DFT results

According to r²SCAN+rVV10, the (1 0 0) surface of orthorhombic perovskite barium zirconium sulfide (terminated by 2 S over Ba, from the bulk band edges) has an electron affinity (EA) of 5.08 eV.

According to r²SCAN, the (11-20) surface of trigonal Rb$_2$PdC$_2$ (No. 164) (terminated by Rb$_2$PdC$_2$ over Rb$_2$PdC$_2$, from the bulk band edges) has an electron affinity (EA) of 1.18 eV.

According to HSE, the (10-10) surface of trigonal BiB$_2$O$_4$F (No. 145) (terminated by F (out of BiF$_2$) over O and Bi, from the bulk band edges) has an electron affinity (EA) of 2.66 eV.

According to r²SCAN+U, the (0 0 1) surface of Magnéli phase Ti$_8$O$_{15}$ (terminated by O over Ti$_2$O, from the bulk band edges) has an electron affinity (EA) of 3.72 eV.

At the r²SCAN+rVV10 level, the (0001) surface of 2H-vanadium disulfide (No. 194) (terminated by S over V, from the bulk band edges) shows an electron affinity (EA) of 5.87 eV.

According to HSE, the (1 1 0) surface of monoclinic Sr$_3$CuIrO$_6$ (No. 15) (terminated by SrO over O, from the bulk band edges) has an electron affinity (EA) of 2.58 eV.

At the HSE level, the (110) surface of HgBeS2 (Pna21) (ending in BeS over BeS, from the bulk band edges) shows an electron affinity (EA) of 4.12 eV.

According to HSE, the (1 0 0) surface of cubic ordered In$_{0.875}$Al$_{0.125}$As (No. 216) (terminated by a half-occupied layer of In over 4 As, from the bulk band edges) has an electron affinity (EA) of 4.19 eV.

According to HSE, the (1 0 0) surface of orthorhombic HgCd$_2$S$_3$ (No. 36) (terminated by CdS over CdS, from the bulk band edges) has an electron affinity (EA) of 4.90 eV.

At the r²SCAN level, the (0 1 0) surface of monoclinic uranyl iodate (No. 14) (terminated by O over I, from the bulk band edges) shows an electron affinity (EA) of 5.44 eV.

At the r²SCAN+rVV10 level, the (1 0 -1) surface of monoclinic ordered GeTe$_{0.75}$Se$_{0.25}$ (No. 13) (terminated by Ge$_4$Te$_3$Se over Ge$_4$Te$_3$Se, from the bulk band edges) shows an electron affinity (EA) of 3.84 eV.

At the HSE level, the (1 1 0) surface of tetragonal Cu$_2$MgSnTe$_4$ (No. 82) (terminated by Te over CuSn, from the bulk band edges) shows an electron affinity (EA) of 4.49 eV.